DFT results

Calculations on AlInGa₂Sb₃As (Cm, #8) with GGA-PBEsol yield a shear modulus (Hill average) of 28.89 GPa, a Young's modulus (Hill average) of 73.26 GPa, a Poisson's ratio (Hill average) of 0.268, a Vickers hardness (empirical estimate) of 4.363 GPa, a longitudinal speed of sound in a polycrystal of 4.162 km/s and a transverse speed of sound in a polycrystal of 2.344 km/s.
With HSE06, we obtain for CoNiCuGa₂ intermetallic (P3m1, #156) a lowest optical phonon at the zone centre (negative if imaginary) of 117.3 cm⁻¹.
Calculations on Hf₃ZrSe₈ (hafnium zirconium selenide) (P3̄m1, #164) (at p = 4 GPa) with r²SCAN+rVV10 yield a calculated band gap of 0.19 eV.
With GGA-PBEsol, we obtain for tin diselenide (I4̄2d, #122) (remark: doubtful) a mean electronic relative permittivity of 8.511 and a long-wavelength refractive index (mean over directions) of 2.917. As measured, SnSe2 (P-3m1) has an electronic permittivity of 9.4 (along c, infrared reflectivity) and a refractive index of 3.26 (in the basal plane).
Calculations on Ta₂VC₃ (tantalum vanadium carbide) (P4/mmm, #123) with PET-OMat-S (machine-learned potential) yield a bulk modulus of 307 GPa.
Calculations on In₂SSe₂ (C2/m, #12) with GGA-PBEsol yield a hole mass (harmonic mean over directions) of 0.612 m_e, a shear modulus (Hill average) of 24.50 GPa, a Young's modulus (Hill average) of 60.72 GPa, a Poisson's ratio (Hill average) of 0.239 and a longitudinal speed of sound in a polycrystal of 3.582 km/s.
With GGA-PBEsol, we obtain for Hf₅TiSn₂ intermetallic (I4/mmm, #139) a density of states within about 0.4 eV of the Fermi level of 1.122 states/eV per atom, a shear modulus (Hill average) of 49.89 GPa, a Young's modulus (Hill average) of 131.4 GPa, an elastic constant C11 of 208.2 GPa, an elastic constant C12 of 41.69 GPa and an elastic constant C13 of 105.8 GPa.
Calculations on AgCu₂PSe₄ (I4̄2m, #121) with PET-MAD-S 1.6 (machine-learned potential) yield an elastic constant C44 of 25.80 GPa, a Poisson's ratio (Hill average) of 0.345, a longitudinal speed of sound in a polycrystal of 4.000 km/s, a transverse speed of sound in a polycrystal of 1.944 km/s and an elastic Debye temperature of 232.8 K.
With HSE06, we obtain for 211 MAX phase Ta₂AlC ((112̄0) biaxial strain, ε = -2%) a calculated band gap of 0.00 eV. Measurements on unstrained Ta2AlC (211 MAX phase, P63/mmc) find a band gap of 0 eV (a metal, no gap).
With MS-B86bl, we obtain for Au2In2Sb (P-3m1) (-4.5% uniaxial strain along [11-20]) a calculated band gap of 0.00 eV.
With GGA-PBEsol, we obtain for K2GeSeTe (P21/m) a mean electron mass of 0.30 electron masses.
Calculations on Sn₂S₂SeTe (P3m1, #156) (with the lattice vectors of Zr₂S₂SeTe) with HSE06 yield a density of states within about 0.2 eV of the Fermi level of 0.149 states/eV per atom.